Pca2_1 ZrO2:(Gd,Ti) with 12.5% Gd and 6.25% Ti on the cation sublattice and 3.12% charge-compensating V_O on the O sublattice, fully relaxed, one Zr26Gd4Ti2O62 special quasirandom structure (SQS), single-domain, x_1 along the long axis and x_3 along P, with P referenced to fluorite
functional: r²SCAN
remark: not checked against measurements; the polar phase is strongly distorted
second-order elastic constant C11: 330 GPa
second-order elastic constant C22: 372 GPa
second-order elastic constant C33: 370 GPa
second-order elastic constant C23: 124 GPa
second-order elastic constant C13: 103 GPa
second-order elastic constant C12: 132 GPa

Hf0.5Zr0.5O2:Ca (Pca2₁, 6.25% cation-site substitution, 3.12% of O sites vacant for charge balance), one Hf15Zr15Ca2O62 quasi-random supercell as a single-domain (001) film, equibiaxial strain of +2%, Voigt axes set with 1 on the long axis and 3 on the polarization vector counted from the fluorite structure
functional: DFT-LDA
remark: not checked against measurements
second-order elastic constant C11: 305 GPa
second-order elastic constant C22: 354 GPa
second-order elastic constant C33: 341 GPa
second-order elastic constant C23: 115 GPa
second-order elastic constant C13: 103 GPa
second-order elastic constant C12: 107 GPa

wurtzite GaN doped with 8.33% In on the cation sites, (0001) monodomain film, in-plane biaxial strain 0%, a single quasi-random Ga44In4N48 configuration
functional: r²SCAN
remark: not checked against measurements
second-order elastic constant C11: 344 GPa
second-order elastic constant C12: 130 GPa
second-order elastic constant C13: 95 GPa
second-order elastic constant C33: 377 GPa
second-order elastic constant C44: 92 GPa

hexagonal wurtzite AlN with 2.08% anion-site P doping, monodomain state, Al48PN47 cell at its equilibrium lattice parameters
functional: DFT-LDA
remark: not checked against measurements
second-order elastic constant C11: 385 GPa
second-order elastic constant C12: 141 GPa
second-order elastic constant C13: 110 GPa
second-order elastic constant C33: 361 GPa
second-order elastic constant C44: 112 GPa

Pca2_1 Hf0.5Zr0.5O2:(Gd,Sc) with 3.12% Gd and 3.12% Sc on the cation sublattice and 1.56% charge-compensating V_O on the O sublattice, fully relaxed, one Hf15Zr15GdScO63 special quasirandom structure (SQS), single-domain, x_1 along the long axis and x_3 along P, with P referenced to fluorite
functional: r²SCAN
remark: not checked against measurements
second-order elastic constant C11: 358 GPa
second-order elastic constant C22: 387 GPa
second-order elastic constant C33: 387 GPa
second-order elastic constant C23: 126 GPa
second-order elastic constant C13: 109 GPa
second-order elastic constant C12: 140 GPa

wurtzite AlN doped with 8.33% B on the cation sites, (0001) monodomain film, in-plane biaxial strain -3%, a single quasi-random Al44B4N48 configuration
functional: DFT-LDA
remark: not checked against measurements
second-order elastic constant C11: 476 GPa
second-order elastic constant C12: 197 GPa
second-order elastic constant C13: 123 GPa
second-order elastic constant C33: 471 GPa
second-order elastic constant C44: 108 GPa

polar orthorhombic (Pca21) ZrO2 with Al on 6.25% of the cation sites, Ga on 6.25% of the cation sites and compensating vacancies on 3.12% of the O sites, stress-free, one quasi-random Zr28Al2Ga2O62 cell, single domain, axis 1 the long one and 3 along the polarization as counted from fluorite
functional: r²SCAN
remark: not checked against measurements; the polar phase is strongly distorted
second-order elastic constant C11: 278 GPa
second-order elastic constant C22: 360 GPa
second-order elastic constant C33: 359 GPa
second-order elastic constant C23: 126 GPa
second-order elastic constant C13: 84 GPa
second-order elastic constant C12: 111 GPa

HfO2 (polar orthorhombic, No. 29) doped with Gd and Nb on 6.25% and 6.25% of the cation sites respectively, fully relaxed, one Hf28Gd2Nb2O64 special quasirandom structure (SQS), single-domain, x_1 along the long axis and x_3 along P, with P referenced to fluorite
functional: GGA-PBEsol
remark: not checked against measurements
second-order elastic constant C11: 370 GPa
second-order elastic constant C22: 386 GPa
second-order elastic constant C33: 373 GPa
second-order elastic constant C23: 128 GPa
second-order elastic constant C13: 114 GPa
second-order elastic constant C12: 146 GPa

wurtzite Al0.75Sc0.25N with Be on 18.8% of the cation sites and compensating vacancies on 6.25% of the N sites, stress-free, one quasi-random Al27Sc12Be9N45 cell, single domain
functional: r2SCAN+rVV10
remark: not checked against measurements
second-order elastic constant C11: 266 GPa
second-order elastic constant C12: 133 GPa
second-order elastic constant C13: 121 GPa
second-order elastic constant C33: 179 GPa
second-order elastic constant C44: 100 GPa

wurtzite AlN with Sb on 16.7% of the cation sites, stress-free, one quasi-random Al40Sb8N48 cell, single domain
functional: GGA-PBEsol
remark: not checked against measurements; the gap is narrow, which makes responses unsure
second-order elastic constant C11: 293 GPa
second-order elastic constant C12: 110 GPa
second-order elastic constant C13: 95 GPa
second-order elastic constant C33: 303 GPa
second-order elastic constant C44: 83 GPa

Li/Al co-substituted wurtzite ZnO with cation-site fractions of 16.7% Li and 16.7% Al, cell and ions relaxed to zero stress, one Zn32Li8Al8O48 SQS cell, single ferroelectric domain
functional: DFT-LDA
remark: not checked against measurements
second-order elastic constant C11: 190 GPa
second-order elastic constant C12: 105 GPa
second-order elastic constant C13: 93 GPa
second-order elastic constant C33: 189 GPa
second-order elastic constant C44: 40 GPa

ZrO2 (polar orthorhombic, No. 29) doped with Al and Ta on 3.12% and 3.12% of the cation sites respectively, fully relaxed, one Zr30AlTaO64 special quasirandom structure (SQS), single-domain, x_1 along the long axis and x_3 along P, with P referenced to fluorite
functional: GGA-PBEsol
remark: not checked against measurements
second-order elastic constant C11: 343 GPa
second-order elastic constant C22: 369 GPa
second-order elastic constant C33: 365 GPa
second-order elastic constant C23: 124 GPa
second-order elastic constant C13: 104 GPa
second-order elastic constant C12: 133 GPa

wurtzite AlN doped with 33.3% Lu on the cation sites, (0001) monodomain film, in-plane biaxial strain +2%, a single quasi-random Al32Lu16N48 configuration
functional: r2SCAN+rVV10
remark: not checked against measurements
second-order elastic constant C11: 267 GPa
second-order elastic constant C12: 126 GPa
second-order elastic constant C13: 122 GPa
second-order elastic constant C33: 198 GPa
second-order elastic constant C44: 102 GPa

wurtzite AlN with Ca on 16.7% of the cation sites and Zr on 16.7% of the cation sites, (0001) film at -2% biaxial strain, one quasi-random Al32Ca8Zr8N48 cell, single domain
functional: GGA-PBEsol
remark: not checked against measurements
second-order elastic constant C11: 262 GPa
second-order elastic constant C12: 136 GPa
second-order elastic constant C13: 121 GPa
second-order elastic constant C33: 242 GPa
second-order elastic constant C44: 62 GPa

wurtzite GaN:Be (6.25% of cation sites) with compensating N vacancies (2.08% of N sites), cell and ions relaxed to zero stress, one Ga45Be3N47 SQS cell, single ferroelectric domain
functional: DFT-LDA
remark: not checked against measurements
second-order elastic constant C11: 347 GPa
second-order elastic constant C12: 131 GPa
second-order elastic constant C13: 97 GPa
second-order elastic constant C33: 387 GPa
second-order elastic constant C44: 90 GPa

wurtzite GaN with Mg on 2.08% of the cation sites and O on 2.08% of the anion sites, cell and ions relaxed to zero stress, one Ga47MgN47O SQS cell, single ferroelectric domain
functional: HSE
remark: not checked against measurements
second-order elastic constant C11: 361 GPa
second-order elastic constant C12: 133 GPa
second-order elastic constant C13: 97 GPa
second-order elastic constant C33: 392 GPa
second-order elastic constant C44: 98 GPa

polar orthorhombic (Pca21) ZrO2 with Ca on 3.12% of the cation sites and compensating vacancies on 1.56% of the O sites, stress-free, one quasi-random Zr31CaO63 cell, single domain, axis 1 the long one and 3 along the polarization as counted from fluorite
functional: r²SCAN
remark: not checked against measurements
second-order elastic constant C11: 342 GPa
second-order elastic constant C22: 373 GPa
second-order elastic constant C33: 373 GPa
second-order elastic constant C23: 125 GPa
second-order elastic constant C13: 105 GPa
second-order elastic constant C12: 134 GPa

Pca2₁ ZrO2 with 18.8% Ti on the cation sites, fully relaxed, one Zr26Ti6O64 special quasirandom structure (SQS), single-domain, x_1 along the long axis and x_3 along P, with P referenced to fluorite
functional: r2SCAN+rVV10
remark: not checked against measurements
second-order elastic constant C11: 166 GPa
second-order elastic constant C22: 328 GPa
second-order elastic constant C33: 320 GPa
second-order elastic constant C23: 78 GPa
second-order elastic constant C13: 3 GPa
second-order elastic constant C12: 37 GPa

wurtzite AlN with Be on 12.5% of the cation sites and Si on 12.5% of the cation sites, stress-free, one quasi-random Al36Be6Si6N48 cell, single domain
functional: r2SCAN+rVV10
remark: not checked against measurements
second-order elastic constant C11: 412 GPa
second-order elastic constant C12: 135 GPa
second-order elastic constant C13: 105 GPa
second-order elastic constant C33: 378 GPa
second-order elastic constant C44: 124 GPa

polar orthorhombic (Pca21) Hf0.5Zr0.5O2 with Gd on 3.12% of the cation sites and F on 1.56% of the anion sites, stress-free, one quasi-random Zr16Hf15GdO63F cell, single domain, axis 1 the long one and 3 along the polarization as counted from fluorite
functional: HSE
remark: not checked against measurements
second-order elastic constant C11: 357 GPa
second-order elastic constant C22: 406 GPa
second-order elastic constant C33: 398 GPa
second-order elastic constant C23: 131 GPa
second-order elastic constant C13: 103 GPa
second-order elastic constant C12: 138 GPa

wurtzite ZnO doped with 4.17% Ca on the cation sites, cell and ions relaxed to zero stress, one Zn46Ca2O48 SQS cell, single ferroelectric domain
functional: r²SCAN
remark: not checked against measurements
second-order elastic constant C11: 203 GPa
second-order elastic constant C12: 126 GPa
second-order elastic constant C13: 112 GPa
second-order elastic constant C33: 204 GPa
second-order elastic constant C44: 37 GPa

wurtzite GaN alloyed with Sc at 16.7% of cation sites, with Sc filling contiguous (0001) planes in turn, monodomain state, Ga40Sc8N48 cell at its equilibrium lattice parameters
functional: r2SCAN+rVV10
remark: not checked against measurements
second-order elastic constant C11: 323 GPa
second-order elastic constant C12: 130 GPa
second-order elastic constant C13: 110 GPa
second-order elastic constant C33: 338 GPa
second-order elastic constant C44: 73 GPa

polar Pca2₁ phase of ZrO2 with 6.25 cat.% Al and F on 3.12% of anion sites, fully relaxed, one Zr30Al2O62F2 special quasirandom structure (SQS), single-domain, x_1 along the long axis and x_3 along P, with P referenced to fluorite
functional: r²SCAN
remark: not checked against measurements
second-order elastic constant C11: 299 GPa
second-order elastic constant C22: 374 GPa
second-order elastic constant C33: 380 GPa
second-order elastic constant C23: 128 GPa
second-order elastic constant C13: 88 GPa
second-order elastic constant C12: 114 GPa

Hf0.5Zr0.5O2:Sr (Pca2₁, 6.25% cation-site substitution, 3.12% of O sites vacant for charge balance), one Hf15Zr15Sr2O62 quasi-random supercell as a single-domain (111) film, equibiaxial strain of 0%, Voigt axes set with 1 on the long axis and 3 on the polarization vector counted from the fluorite structure
functional: r2SCAN+rVV10
remark: not checked against measurements
second-order elastic constant C11: 357 GPa
second-order elastic constant C22: 348 GPa
second-order elastic constant C33: 353 GPa
second-order elastic constant C23: 115 GPa
second-order elastic constant C13: 113 GPa
second-order elastic constant C12: 139 GPa